- KSnPS4 (P21/c): r2SCAN highest phonon frequency 589 cm-1, highest longitudinal phonon frequency at gamma 589 cm-1, mean phonon frequency 210 cm-1, Debye temperature of the mean phonon frequency 402 K, widest phonon gap 122 cm-1, zero point energy 39.0 meV/atom
- monoclinic silicon diphosphate, mobile electrons: r²SCAN+SOC Seebeck coefficient at 600 K (doping 1e+18 per cm³) -503 μV/K, Seebeck coefficient at 600 K (doping 1e+19 per cm³) -308 μV/K, Seebeck coefficient at 600 K (doping 1e+20 per cm³) -132 μV/K
- 1T-Li2MnO2, temperature: 300 K: r²SCAN+U lattice thermal conductivity within one 100 nm grain (a) 6.0 W/(m K), lattice thermal conductivity within one 100 nm grain (b) 6.0 W/(m K), lattice thermal conductivity within one 100 nm grain (c) 4.0 W/(m K)
- CsH5P2O6 (C2/c), mobile electrons: r²SCAN+SOC highest power factor over relaxation time (300 K) 9.5 ×10¹⁰ W/(m K² s), highest power factor over relaxation time (600 K) 21 ×10¹⁰ W/(m K² s), highest power factor over relaxation time (900 K) 26 ×10¹⁰ W/(m K² s)
- CoInTaS3 (P21/m): HSE06 electronic permittivity 12.4, refractive index 3.53, birefringence 1.027, reflectance below the gap 0.311, electronic polarisability 23.0 Å³ per formula unit
- Mg2Al2Se5 (P-3m1): r²SCAN+rVV10 highest mode slope 6.0 cm-1/GPa, highest mode Gruneisen parameter 0.47, least Gruneisen parameter of modes from 50 cm-1 0.3, bulk modulus 37 GPa
- Ca2VWO6 (P21/c): HSE06 electronic permittivity 6.98, refractive index 2.64, birefringence 0.078, reflectance below the gap 0.203, electronic polarisability 18.5 Å³ per formula unit
- YNi4P2 (P42/mnm): r2SCAN highest phonon energy 48 meV
- antifluorite Mg2Ge (Fm-3m): r2SCAN band gap's slope at 300 K (by thermal expansion) 0.04 meV/K, band gap's zero point shift (by thermal expansion) 6 meV, band gap's shift at 300 K (by thermal expansion) 14 meV
- honeycomb layered Na3Co2SbO6: r²SCAN+U rms displacement at 298 K (Sb, a) 0.055 Å, rms displacement at 298 K (Sb, b) 0.054 Å, rms displacement at 298 K (Sb, c) 0.060 Å, rms displacement at 298 K (O, a) 0.074 Å, rms displacement at 298 K (O, b) 0.074 Å, rms displacement at 298 K (O, c) 0.076 Å
- Ni3Si (Pm-3m): r2SCAN mean linear thermal expansion at 300 K 11.1 ppm/K, mean linear thermal expansion from 300 to 1000 K 12.1 ppm/K, fully quasi harmonic thermal expansion at 300 K 11.8 ppm/K, electrons part of thermal expansion 0.1 ppm/K, mean Gruneisen parameter at 300 K 2.17, thermal pressure at 300 K 7.8 MPa/K [expt.: linear thermal expansion coefficient 9 10⁻⁶/K (300 K)]
- AgInSeS (I212121): r²SCAN+SOC (remark: The undoped crystal's own electrons and holes change the coefficient by 10 μV/K or more up to 10¹⁸ per cm³ at 600 K and up to 10¹⁹ at 900 K, and the second set's often at heavier doping and lower temperature too. Those values, of which some even have their sign reversed, hang on the gap, and on giving electrons and holes the same relaxation time. r2SCAN usually makes a gap too narrow. HSE06 gives these bands a gap of 1.23 eV) undoped Seebeck coefficient (a, 600 K) -440 μV/K, undoped Seebeck coefficient (a, 900 K) -295 μV/K, undoped Seebeck coefficient (b, 600 K) -422 μV/K, undoped Seebeck coefficient (b, 900 K) -286 μV/K, undoped Seebeck coefficient (c, 600 K) -412 μV/K, undoped Seebeck coefficient (c, 900 K) -295 μV/K
- potassium tetrafluoroindate (Pnma): r2SCAN rms displacement at 298 K (F, a) 0.160 Å, rms displacement at 298 K (F, b) 0.135 Å, rms displacement at 298 K (F, c) 0.149 Å
- Cd5ZnO6 (C2/m), hole carriers: r²SCAN+SOC (remark: The undoped crystal's own electrons and holes change the coefficient by 10 μV/K or more up to 10¹⁹ per cm³ at 300 K, up to 10²⁰ at 600 K and up to 10²⁰ at 900 K, and the second set's often at heavier doping and lower temperature too. Those values, of which some even have their sign reversed, hang on the gap, and on giving electrons and holes the same relaxation time. r2SCAN usually makes a gap too narrow. HSE06 gives these bands a gap of 1.02 eV) highest power factor over relaxation time (300 K) 67 ×10¹⁰ W/(m K² s), highest power factor over relaxation time (600 K) 110 ×10¹⁰ W/(m K² s), highest power factor over relaxation time (900 K) 130 ×10¹⁰ W/(m K² s)
- SrMg2Sb2 (P-3m1), temperature: 600 K: r²SCAN+rVV10 lattice thermal conductivity within one 100 nm grain (a) 2.9 W/(m K), lattice thermal conductivity within one 100 nm grain (b) 2.9 W/(m K), lattice thermal conductivity within one 100 nm grain (c) 2.7 W/(m K)
- Ba2ScAlTe5 (Cmc21), temperature: 300 K: r²SCAN+rVV10 lattice thermal conductivity 1.4 W/(m K), isotopically pure lattice thermal conductivity 1.4 W/(m K), lattice thermal conductivity in 100 nm grains 1.1 W/(m K), lattice thermal diffusivity 1.2 mm²/s, isochoric heat capacity 1.16 MJ/(m³ K), heat capacity weighted anharmonic linewidth percent of frequency 1.7